a perovskite (BaTiO3)_8 cell with 1 H inserted interstitially and Y occupying 1 of the Ti positions (lowest arrangement found, stress-free, space group P1) was studied in r2SCAN+rVV10 (remark: not checked against measurements), where its O contribution to the valence band maximum equals 0.99, its Ti contribution to the conduction band minimum equals 0.89 and its O contribution to the conduction band minimum equals 0.10. a short-circuited Rh(111)/Hf0.5Zr0.5O2(111)/Rh(111) capacitor with the film in the ferroelectric Pca2_1 phase (6 cation planes thick, ordered alloy, fcc Rh strained to fit the film, abrupt single-domain model, polarization counted from cubic fluorite, with 1/2 O removed and 1/2 N added for each outermost cation at its top interface) was studied in PBEsol with a finer k-mesh on r2SCAN+rVV10 geometries (remark: not checked against measurements), where its areal energy difference ΔE/A (polarised up minus polarised down) equals -0.04 J/m2. The ligand transfer O* + COCl2 → O-COCl* + Cl*, which hands Cl to a top Si atom (originally bonded to 4 O) on a-SiO2, 1.4 free OH per square nanometre (1.45 nm² cell) was studied in transition-state theory on ωB97M-V//r2SCAN+rVV10 with a CCSD(T) cluster correction (remark: not checked against measurements; one patch of a glass that a learned potential made; the site is in a strained three-membered ring; the surface is metastable, as it has a lower form), where its log10(rate/s⁻¹) per free site, from the gas at 1 Torr and 150 °C equals -15.3, its log10(rate/s⁻¹) per free site, from the gas at 1 Torr and 250 °C equals -12.3, its log10(rate/s⁻¹) per free site, from the gas at 1 Torr and 350 °C equals -10.2, its log10 of the first-order rate constant in s⁻¹ for reaction of the adsorbed reactant at 150 °C equals -9.8, its log10 of the first-order rate constant in s⁻¹ for reaction of the adsorbed reactant at 250 °C equals -5.7 and its log10 of the first-order rate constant in s⁻¹ for reaction of the adsorbed reactant at 350 °C equals -2.8. A H interstitial defect adjacent to Zr-site Y in m-ZrO2 (charge +1, spin 1/2, about C1 symmetry, nucleus: O with 2 Zr at 2.03 to 2.10 Å and 1 Y at 2.16 Å, 2.74 Å from the atom with the most spin) was studied in HSE06 (remark: a lower, rearranged state exists), where its ¹⁷O A-tensor eigenvalue of smallest magnitude equals 0.07 MHz, its ¹⁷O principal hyperfine coupling constant (middle by magnitude) equals 0.22 MHz, its ¹⁷O principal hyperfine coupling constant (largest in magnitude) equals -7.32 MHz and its core contribution to the ¹⁷O Fermi contact term equals 1.87 MHz. A H interstitial defect adjacent to a missing O atom in monoclinic HfO2 (on the O site with 3 Hf neighbours at a mean 2.08 Å, net spin 1 μB at charge +2 and 0 μB at charge +1, in a metastable form at charge +2) was studied in DD-r2SCAN (remark: one charge is never the lowest (negative U); the pair isn't bound at some charges; the carrier changes its orbital on the way; the host also self-traps holes; such barriers missed their lab check, and real ones can be far lower), where its ΔEb for h⁺ capture (Marcus), initial charge state +1 equals 0.06 eV. Within PBE0-D3(BJ)/SMD//B3LYP-D4 with 12 explicit outer waters, the reaction [Fe(C2H3O2)(H2O)5]⁺(aq) ⇌ [Fe(C2H3O2)(OH)(H2O)4](aq) + H⁺(aq) (ligand, in any protonation state: acetate) (remark: the same calculation in ωB97M-V/SMD missed its lab check; the method's mean absolute error on like measurements is 2.2 log units; a structure keeps a stray imaginary mode) is found to have a pKa value at 25 °C of 8.1. A Cl atom (bonded to Al of the surface; accepting an H bond from N) of reacted BCl3 (split into BCl2F (with F from the slab, with no bond to the surface) and Cl (on Al)) on AlN(10-10), with one F on each top Al and one H on each top N (coverage 1.08 per nm²) was studied in r2SCAN ΔSCF on r2SCAN+rVV10 geometries (remark: its lab check passed, but had no case like this; other products may be lower), where its Cl 2p3/2 BE (vs. E_vac of the adsorbate-free surface, one-point calibration to experiment) equals 205.12 eV. A K interstitial defect in ceria (CeO2) was studied in DD-RSH-CAM (remark: a lower state may be missing; this method missed its lab check on levels), where its emission FWHM at 300 K for hole capture in charge state 0 equals 0.65 eV. Within PBEsol on r2SCAN geometries, Co_i in amorphous Ta2O5 (charge +2, Fermi level at mid-gap, mean over cells' lowest sites) (remark: not checked against measurements; a learned potential made the glass) is found to have an E_sol (ref. bulk Co) of 0.42 eV and a solution energy relative to a free cobalt atom of -5.41 eV. Within PW6B95-D3(BJ)//ωB97X-D3(BJ), the pre-reactive complex of the gas-phase protonolysis reaction Hf(N(CH3)2)4 + N2H4 -> Hf(N(CH3)2)3(NH2NH) + HN(CH3)2 (singlet) (remark: not checked against measurements) is found to have a ΔH_298 with respect to the isolated reactants of -53.1 kJ/mol. Within HSE06, the •Ga≡N3 defect near the HfO2/GaN(0001) interface (0.7 Å into the GaN from interface 1, the Ga face, (0001), of GaN against HfO2, total charge 0, reaction: Ga-H → bare Ga + H on a nearby anion) (remark: one path at one site in one model; not checked against measurements) is found to have an Ea,fwd of 2.19 eV. Within rev-vdW-DF2, the splitting of surface-bound MoOCl into surface-bound MoO and one chlorine adatom on the molybdenum/silicon-terminated (110) face of tetragonal MoSi2 (remark: this method missed its lab check) is found to have an ETS − EIS, with the adsorbed reactant as initial state of 1.85 eV. an isolated Rh adatom at the B-type step (triangular microfacet) on Pt(111) was studied in transition-state theory on PBEsol (remark: the same calculation in r2SCAN+rVV10 missed its lab check on barriers; functionals disagree on its spin; the prefactor is assumed, and may be tenfold off), where its per-path rate constant for interlayer exchange down the step at 25 °C equals 530 s⁻¹, its per-path rate constant for interlayer exchange down the step at 100 °C equals 47000 s⁻¹, its per-path rate constant for interlayer exchange down the step at 250 °C equals 7.7e+06 s⁻¹ and its per-path rate constant for interlayer exchange down the step at 400 °C equals 1.3e+08 s⁻¹. the gas-phase reaction CF2C(OH)CHC(CF3)OH → CF2CCHC(CF3)O + H2O was studied in RPBE//PBE0-D3(BJ) (remark: the same calculation in ωB97M-V missed its lab check on main-group barriers), where its activation enthalpy ΔH‡ at 298 K, one step equals 148.0 kJ/mol. the reaction MoO2(acac)2* → MoO2(CH3C(O)CC(CH3)O)(acac)* + H* on Mo(110) precovered with 5.7 CH3 per nm² (1.75 nm² cell, acac: acetylacetonate) was studied in RPBE//rev-vdW-DF2, where its ETS − EIS, with the adsorbed reactant as initial state equals 0.74 eV, its Ea,app (from the gas-phase reactant) equals 0.59 eV and its TS energy shift, covered minus clean surface, gas-referenced equals 2.63 eV. Within r2SCAN+rVV10, AlN, layered hexagonal, buckling suppressed by constraint, cation-site dopants Mg (16.7%) and Hf (16.7%) (clamped to the wurtzite phase's (0001) plane at -2% biaxial strain, one quasi-random Al32Mg8Hf8N48 cell) (remark: not checked against measurements) is found to have an a-axis lattice parameter of 3.171 Å and a unit-cell dimension along the c axis of 4.627 Å. Within r2SCAN ΔSCF, Si on the C site adjacent to Si-site Sc in 4H-SiC (4H polytype, charge +3, on the Si site with 4 C at 1.88 to 1.89 Å and the C site with 4 Si at 1.89 Å, atom: C with 5 Si at 1.91 to 2.00 Å, 1.9 Å from the defect) (remark: such values missed their lab check) is found to have a C 1s core-level shift relative to the same site in the perfect crystal of 2.08 eV, a C 1s XPS chemical shift vs. the mean of all carbon sites in the defect-free crystal of 2.11 eV, an initial-state contribution to the C 1s core-level shift relative to the same site in the perfect crystal of 2.28 eV and a core-hole screening component of the carbon 1s XPS chemical shift vs. the same crystallographic site in the defect-free crystal of -0.20 eV. Within r2SCAN ΔSCF on r2SCAN+rVV10 geometries, a Cl atom (bonded to Sn; Cl-Sn 2.33 Å; one of 3 alike) of intact adsorbed SnCl4 on Si(100)-(2×1):H,OH with one of each on every dimer and all OH along the same edge of the row (coverage 0.85 per nm²) (remark: not checked against measurements; the surface is metastable, as it has a lower form; at best metastable, as a reacted form is lower; less sure, as electrons probably drifted into a level that the hole pulls down) is found to have a Cl 2p3/2 core-electron binding energy shift (ΔCEBE) relative to Cl bound to Sn in an isolated SnCl4 molecule of -2.42 eV and a final-state component ΔE_final of the Cl 2p3/2 shift from Cl bonded to Sn in SnCl4 gas of -1.54 eV. a (001)-oriented freestanding β-Ga2O3 (C2/m) film 5 cation layers thick (indexed on a 12.2 × 3.0 × 5.8 Å cell, bare) was studied in r2SCAN+rVV10 (remark: not checked against measurements; the k-mesh can miss a band edge), where its bulk-based electron affinity of the surface with the higher vacuum level equals 6.74 eV. Within HSE06 on r2SCAN geometries, an O atom (bonded to 1 Ga and 3 Zn at 1.93 to 2.07 Å) in a-In–Ga–Zn–O with cation ratio In:Ga:Zn = 1:3:6 (defect-free, quenched sample 7) (remark: such values missed their lab check; a learned potential made the glass) is found to have a C_Q(¹⁷O) of 1.26 MHz. Within r2SCAN+rVV10//rev-vdW-DF2, the reaction Ru(dmbd)(CO)3* → Ru(dmbd)(CO)2* + CO* on Ru(10-15) precovered with 1.2 dmbd per nm² (1.69 nm² cell, dmbd: 2,3-dimethylbutadiene) (remark: the same calculation in rev-vdW-DF2 missed its lab check on clean surfaces' barriers; only an estimate, as no saddle converged) is found to have an Ea,app (from the gas-phase reactant) of -4.51 eV. Within PBEsol, Ni adatom on graphene, biaxial tensile strain ε = 3%, single-adatom limit (remark: the same calculation in r2SCAN+rVV10 missed its lab check on metal adatoms) is found to have an adsorption energy relative to the free atom (negative = bound) of -2.454 eV. Within r2SCAN+rVV10, the removal of one surface atom as GaBr3(g) on GaN(0001) (initially 0.75 ML NH2 + 0.25 ML NH3 filling the Ga top sites) with 8.6 Br atoms per nm² in place of NH2 (1.05 nm² cell) (remark: not checked against measurements; a rebuilt layer, which a real surface needn't reach; an upper bound; the polar slab has an unscreened field) is found to have a ΔE_removal at the most favorable site found, with any ligands drawn from the surface of 2.13 eV. An O atom (bonded to 2 In and 1 Ga; 3.45 Å from the defect) at an O vacancy (charge 0; the missing O was bonded to 1 In and 2 Ga; nearest metals Ga at 1.6 Å, In at 1.7 Å, Ga at 2.2 Å, Zn at 2.9 Å and In at 3.1 Å) in a-In–Ga–Zn–O with cation ratio In:Ga:Zn = 2:3:1 was studied in r2SCAN (remark: not checked against measurements; a learned potential made the glass; with the core hole its sign may differ), where its initial-state chemical shift of the O 1s binding energy from its mean in the defect-free film equals -0.01 eV and its O 1s binding energy shift without final-state effects, relative to the same atom in the absence of the defect equals -0.16 eV.